With DFT-r2SCAN, we obtain for polar orthorhombic (Pca21) HfO2 with La on 6.25% of the cation sites and compensating vacancies on 1.56% of the O sites ((111) film at +1% biaxial strain, one quasi-random Hf30La2O63 cell, uniform polarization reversal with oxygen crossing the cation planes, through Pbcm) (remark: not checked against measurements) a transition-state energy for polarization switching, relative to the initial polar state of 168.0 meV per formula unit, an energy of the switched state relative to the initial state, with the dopant sites unchanged of 3.4 meV per formula unit and a P$_s$ = ΔP/2 along the c axis of 69.3 μC cm⁻². With DFT-r2SCAN, we obtain for Ce-alloyed polar Pca2₁ Hf$_{0.5}$Zr$_{0.5}$O$_2$ with Ce on 12.5% of cation sites ((001) film at -2% biaxial strain, one quasi-random Hf14Zr14Ce4O64 cell, lowest unconstrained path found for polarization reversal in 32 formula units) (remark: not checked against measurements) a transition-state energy for polarization switching, relative to the initial polar state of 35.5 meV per formula unit. With DFT-r2SCAN, we obtain for wz-Al$_{0.75}$Sc$_{0.25}$N with Si and compensating vacancies on 6.25% and 2.08% of the cation lattice sites, respectively ((0001) film at +1% biaxial strain, one quasi-random Al32Sc12Si3N48 cell, lowest unconstrained path found for polarization reversal in 48 formula units) (remark: not checked against measurements) a transition-state energy for polarization switching, relative to the initial polar state of 61.9 meV per formula unit. With r2SCAN+rVV10, we obtain for the polar Pca2₁ phase of ZrO$_2$ with 6.25 cat.% Er and compensating vacancies on 1.56% of O sites ((111) film at +2% biaxial strain, one quasi-random Zr30Er2O63 cell, uniform polarization reversal through the tetragonal structure) (remark: not checked against measurements) a transition-state energy for polarization switching, relative to the initial polar state of 20.8 meV per formula unit, an energy of the switched state relative to the initial state, with the dopant sites unchanged of 9.9 meV per formula unit, a P$_s$ = ΔP/2 along the c axis of 42.3 μC cm⁻² and an out-of-plane spontaneous polarization of 24.0 μC cm⁻². Calculations on w-AlN:Y with Y at 8.33% of cation sites ((0001) film at -3% biaxial strain, one quasi-random Al44Y4N48 cell, lowest unconstrained path found for polarization reversal in 48 formula units) with DFT (LDA) (remark: not checked against measurements) yield a transition-state energy for polarization switching, relative to the initial polar state of 79.4 meV per formula unit. With r2SCAN+rVV10, we obtain for polar orthorhombic (space group No. 29) HfO$_2$ co-substituted with Y (6.25% of cation sites) and Gd (6.25% of cation sites) plus compensating O-site vacancies (3.12% of O sites) (stress-free, one quasi-random Hf28Y2Gd2O62 cell, lowest unconstrained path found for polarization reversal in 32 formula units) (remark: not checked against measurements) a transition-state energy for polarization switching, relative to the initial polar state of 37.5 meV per formula unit. With HSE06 on r2SCAN+rVV10 geometries, we obtain for AlN (wurtzite), Ca content 8.33% and Hf content 8.33% of cation sites ((0001) film at -3% biaxial strain, one quasi-random Al40Ca4Hf4N48 cell, uniform polarization reversal through the layered hexagonal structure) (remark: not checked against measurements) a transition-state energy for polarization switching, relative to the initial polar state of 584.9 meV per formula unit. Calculations on polar orthorhombic (Pca21) ZrO2 with Zn on 6.25% of the cation sites and Mo on 6.25% of the cation sites (stress-free, one quasi-random Zr28Zn2Mo2O64 cell, uniform polarization reversal with the polar and spacer layers swapping roles) with HSE06 on r2SCAN+rVV10 geometries (remark: not checked against measurements) yield a transition-state energy for polarization switching, relative to the initial polar state of 14.5 meV per formula unit. With HSE06 on r2SCAN+rVV10 geometries, we obtain for w-AlN:Nd with Nd at 4.17% of cation sites (stress-free, one quasi-random Al46Nd2N48 cell, uniform polarization reversal through the layered hexagonal structure) (remark: not checked against measurements) a transition-state energy for polarization switching, relative to the initial polar state of 247.6 meV per formula unit. Calculations on polar orthorhombic (Pca21) ZrO2 with Sn on 6.25% of the cation sites ((111) film at 0% biaxial strain, one quasi-random Zr30Sn2O64 cell, uniform polarization reversal through the tetragonal structure) with DFT-r2SCAN (remark: not checked against measurements) yield a transition-state energy for polarization switching, relative to the initial polar state of 38.3 meV per formula unit, an energy of the switched state relative to the initial state, with the dopant sites unchanged of 1.3 meV per formula unit and a P$_s$ = ΔP/2 along the c axis of 48.8 μC cm⁻². With DFT-r2SCAN, we obtain for AlN (wurtzite), B content 4.17% and Lu content 4.17% of cation sites (stress-free, one quasi-random Al44B2Lu2N48 cell, uniform polarization reversal through the layered hexagonal structure) (remark: not checked against measurements) a transition-state energy for polarization switching, relative to the initial polar state of 261.5 meV per formula unit, an energy of the switched state relative to the initial state, with the dopant sites unchanged of -4.7 meV per formula unit and a P$_s$ = ΔP/2 along the c axis of 134.4 μC cm⁻². Calculations on Al$_{0.67}$Sc$_{0.33}$N (wurtzite), Ca content 8.33% and Hf content 8.33% of cation sites (stress-free, one quasi-random Al24Sc16Hf4Ca4N48 cell, lowest unconstrained path found for polarization reversal in 48 formula units) with DFT (LDA) (remark: not checked against measurements) yield a transition-state energy for polarization switching, relative to the initial polar state of 13.7 meV per formula unit. With HSE06 on r2SCAN+rVV10 geometries, we obtain for ZnO (wurtzite), Na content 16.7% and In content 16.7% of cation sites (stress-free, one quasi-random Zn32Na8In8O48 cell, lowest unconstrained path found for polarization reversal in 48 formula units) (remark: not checked against measurements) a transition-state energy for polarization switching, relative to the initial polar state of 43.2 meV per formula unit. Calculations on wz-Al$_{0.75}$Sc$_{0.25}$N with Hf and compensating vacancies on 6.25% and 2.08% of the cation lattice sites, respectively ((0001) film at 0% biaxial strain, one quasi-random Al32Sc12Hf3N48 cell, lowest unconstrained path found for polarization reversal in 48 formula units) with HSE06 on r2SCAN+rVV10 geometries (remark: not checked against measurements) yield a transition-state energy for polarization switching, relative to the initial polar state of 54.8 meV per formula unit. Calculations on ZrO$_2$:(La,Ta) in the polar Pca2₁ phase, on 6.25% and 6.25% of cation sites respectively ((001) film at 0% biaxial strain, one quasi-random Zr28La2Ta2O64 cell, lowest unconstrained path found for polarization reversal in 32 formula units) with DFT (LDA) (remark: not checked against measurements) yield a transition-state energy for polarization switching, relative to the initial polar state of 18.0 meV per formula unit. Calculations on GaN (wurtzite), Mg content 16.7% and Si content 16.7% of cation sites ((0001) film at 0% biaxial strain, one quasi-random Ga32Mg8Si8N48 cell, uniform polarization reversal through the layered hexagonal structure) with HSE06 on r2SCAN+rVV10 geometries (remark: not checked against measurements) yield a transition-state energy for polarization switching, relative to the initial polar state of 530.8 meV per formula unit. Calculations on polar orthorhombic (Pca21) ZrO2 with Mg on 3.12% of the cation sites, compensating vacancies on 1.56% of the O sites and uncompensated vacancies on 3.12% of the O sites (stress-free, one quasi-random Zr31MgO61 cell, uniform polarization reversal with the polar and spacer layers swapping roles) with HSE06 on r2SCAN+rVV10 geometries (remark: not checked against measurements) yield a transition-state energy for polarization switching, relative to the initial polar state of 36.3 meV per formula unit. With DFT (LDA), we obtain for the polar Pca2₁ phase of ZrO$_2$ with 3.12 cat.% Y and H on 1.56% of anion sites (stress-free, one quasi-random Zr31YO63H cell, uniform polarization reversal with the polar and spacer layers swapping roles) (remark: not checked against measurements) a transition-state energy for polarization switching, relative to the initial polar state of 42.3 meV per formula unit, an energy of the switched state relative to the initial state, with the dopant sites unchanged of 11.5 meV per formula unit and a P$_s$ = ΔP/2 along the c axis of 54.9 μC cm⁻². Calculations on AlN (wurtzite), Zn content 16.7% and Ge content 16.7% of cation sites (stress-free, one quasi-random Al32Zn8Ge8N48 cell, uniform polarization reversal through the layered hexagonal structure) with HSE06 on r2SCAN+rVV10 geometries (remark: not checked against measurements) yield a transition-state energy for polarization switching, relative to the initial polar state of 333.6 meV per formula unit. Calculations on the polar Pca2₁ phase of ZrO$_2$ with 6.25 cat.% In and compensating vacancies on 1.56% of O sites ((111) film at -2% biaxial strain, one quasi-random Zr30In2O63 cell, uniform polarization reversal through the tetragonal structure) with r2SCAN+rVV10 (remark: not checked against measurements) yield a transition-state energy for polarization switching, relative to the initial polar state of 24.9 meV per formula unit, an energy of the switched state relative to the initial state, with the dopant sites unchanged of 6.1 meV per formula unit, a P$_s$ = ΔP/2 along the c axis of 52.3 μC cm⁻² and an out-of-plane spontaneous polarization of 31.2 μC cm⁻². With DFT (LDA), we obtain for the polar Pca2₁ phase of Hf$_{0.5}$Zr$_{0.5}$O$_2$ with 3.12 cat.% Be and compensating vacancies on 1.56% of O sites ((001) film at -2% biaxial strain, one quasi-random Zr16Hf15BeO63 cell, uniform polarization reversal through the tetragonal structure) (remark: not checked against measurements) a transition-state energy for polarization switching, relative to the initial polar state of 31.9 meV per formula unit, an energy of the switched state relative to the initial state, with the dopant sites unchanged of 14.2 meV per formula unit and a P$_s$ = ΔP/2 along the c axis of 51.8 μC cm⁻². Calculations on Al$_{0.75}$Sc$_{0.25}$N (wurtzite), Mg content 8.33% and Ti content 8.33% of cation sites (stress-free, one quasi-random Al28Sc12Ti4Mg4N48 cell, lowest unconstrained path found for polarization reversal in 48 formula units) with HSE06 on r2SCAN+rVV10 geometries (remark: not checked against measurements) yield a transition-state energy for polarization switching, relative to the initial polar state of 46.3 meV per formula unit. Calculations on polar orthorhombic (space group No. 29) ZrO$_2$ with Sc on 6.25% of cation sites, compensating V_O on 1.56% and uncompensated V_O on 3.12% of O sites (stress-free, one quasi-random Zr30Sc2O61 cell, uniform polarization reversal through the tetragonal structure) with r2SCAN+rVV10 (remark: not checked against measurements; probably an upper bound) yield a transition-state energy for polarization switching, relative to the initial polar state of 30.7 meV per formula unit. With DFT (LDA), we obtain for polar orthorhombic (Pca21) Hf0.5Zr0.5O2 with Ba on 6.25% of the cation sites and compensating vacancies on 3.12% of the O sites ((111) film at 0% biaxial strain, one quasi-random Hf15Zr15Ba2O62 cell, uniform polarization reversal with oxygen crossing the cation planes, through Pbcm) (remark: not checked against measurements) a transition-state energy for polarization switching, relative to the initial polar state of 126.0 meV per formula unit, an energy of the switched state relative to the initial state, with the dopant sites unchanged of -0.2 meV per formula unit and a P$_s$ = ΔP/2 along the c axis of 60.0 μC cm⁻². With r2SCAN+rVV10, we obtain for polar orthorhombic (Pca21) ZrO2 with Tm on 6.25% of the cation sites and compensating vacancies on 1.56% of the O sites (stress-free, one quasi-random Zr30Tm2O63 cell, lowest unconstrained path found for polarization reversal in 32 formula units) (remark: not checked against measurements) a transition-state energy for polarization switching, relative to the initial polar state of 26.8 meV per formula unit. Calculations on the polar Pca2₁ phase of HfO$_2$ with 6.25 cat.% Y and H on 3.12% of anion sites (stress-free, one quasi-random Hf30Y2O62H2 cell, uniform polarization reversal through the tetragonal structure) with HSE06 on r2SCAN+rVV10 geometries (remark: not checked against measurements) yield a transition-state energy for polarization switching, relative to the initial polar state of 73.2 meV per formula unit. Calculations on polar orthorhombic (Pca21) ZrO2 with La on 6.25% of the cation sites and compensating vacancies on 1.56% of the O sites ((001) film at 0% biaxial strain, one quasi-random Zr30La2O63 cell, uniform polarization reversal with the polar and spacer layers swapping roles) with HSE06 on r2SCAN+rVV10 geometries (remark: not checked against measurements) yield a transition-state energy for polarization switching, relative to the initial polar state of 30.4 meV per formula unit. Calculations on polar orthorhombic (Pca21) Hf0.25Zr0.75O2 with Si on 6.25% of the cation sites (stress-free, one quasi-random Zr23Hf7Si2O64 cell, uniform polarization reversal with the polar and spacer layers swapping roles) with HSE06 on r2SCAN+rVV10 geometries (remark: not checked against measurements; a more distorted form of the stress-free polar phase is lower) yield a transition-state energy for polarization switching, relative to the initial polar state of 13.9 meV per formula unit. With r2SCAN+rVV10, we obtain for wurtzite ZnO with Se on 8.33% of the anion sites (stress-free, Zn48O44Se4 cell, lowest unconstrained path found for polarization reversal in 48 formula units) (remark: not checked against measurements) a transition-state energy for polarization switching, relative to the initial polar state of 66.9 meV per formula unit. Calculations on ZrO$_2$:(Ge,Ti) in the polar Pca2₁ phase, on 3.12% and 3.12% of cation sites respectively (stress-free, one quasi-random Zr30GeTiO64 cell, uniform polarization reversal through the tetragonal structure) with DFT (LDA) (remark: not checked against measurements) yield a transition-state energy for polarization switching, relative to the initial polar state of 28.2 meV per formula unit, an energy of the switched state relative to the initial state, with the dopant sites unchanged of 3.3 meV per formula unit and a P$_s$ = ΔP/2 along the c axis of 52.4 μC cm⁻². Calculations on polar orthorhombic (Pca21) HfO2 with Y on 6.25% of the cation sites and Nb on 6.25% of the cation sites ((001) film at -2% biaxial strain, one quasi-random Hf28Y2Nb2O64 cell, uniform polarization reversal with oxygen crossing the cation planes, through Pbcm) with r2SCAN+rVV10 (remark: not checked against measurements) yield a transition-state energy for polarization switching, relative to the initial polar state of 138.1 meV per formula unit, an energy of the switched state relative to the initial state, with the dopant sites unchanged of 0.8 meV per formula unit and a P$_s$ = ΔP/2 along the c axis of 66.3 μC cm⁻². With HSE06 on r2SCAN+rVV10 geometries, we obtain for wz-ZnO with La and compensating vacancies on 4.17% and 2.08% of the cation lattice sites, respectively (stress-free, one quasi-random Zn45La2O48 cell, uniform polarization reversal through the layered hexagonal structure) (remark: not checked against measurements) a transition-state energy for polarization switching, relative to the initial polar state of 138.2 meV per formula unit.